Computed values

Formula  Space group  System  Functional  Remark  Formation energy from the elements [eV per atom]
Fe1 Mg1 Pd2  Pmmm, No. 47  -  MS-PBEl  not the ground state; doubtful: it includes the strain energy of another functional's geometry  -0.39
Co1 Fe2 Pt1  I4/mmm, No. 139  -  PBEsol  -  -0.07
MoWN4  P-6m2  2 + 2 superlattice  PET-OMAD-S (machine-learned potential)  -  -0.49
Hf2 Zn1  I4/mmm, No. 139  -  WC  doubtful: it includes the strain energy of another functional's geometry  -0.17
Cu2 Mg1 S2 Se2 Sn1  P222, No. 16  2/2 superlattice  SCAN+rVV10  doubtful: it includes the strain energy of another functional's geometry  -0.65
C2 Hf2 S1 Se1 Zr2  P-6m2, No. 187  3/3 superlattice  r2SCAN  -  -1.47
Na1 S2 Ti1  P-3m1, No. 164  -  SevenNet-l3i5 (machine-learned potential)  -  -1.37
Ge2 N4 O1 S1 Si2  Cm, No. 8  2/2 superlattice  SevenNet-l3i5 (machine-learned potential)  -  -0.80
Ti5 V1  P-62m, No. 189  -  r2SCAN  doubtful: a missing or small moment may come from starting with too little spin, or none  0.08
Ag1 Hf4 Hg1 N2  P-6m2, No. 187  1/1 superlattice  LDA  -  -1.41
Au1 Ge1 In1 S4  I-4, No. 82  -  LDA  doubtful: it includes the strain energy of another functional's geometry  -0.41
Ba1 Cu6 Si2 Sr1  P21/m, No. 11  2/2 superlattice  r²SCAN+SOC  doubtful: it includes the strain energy of another functional's geometry  -0.17
Ca2 Cu1 Ge1 Ni3 Si1  P3m1, No. 156  2/2 superlattice  SevenNet-0 (machine-learned potential)  -  -0.46
1T-HfTe2  P-3m1, No. 164  -  LDA  -  -0.83
Au3 Cu1 In1  P3m1, No. 156  -  r2SCAN  -  -0.03
Co4 Fe1 Ga2 Zn1  P4/mmm, No. 123  -  LDA  -  -0.24